{"formula": "Eu1 F6 Fr2 Tl1", "sg": "Fm-3m, No. 225", "xc": "r2SCAN", "atomic volume [A^3/atom]": 23.4}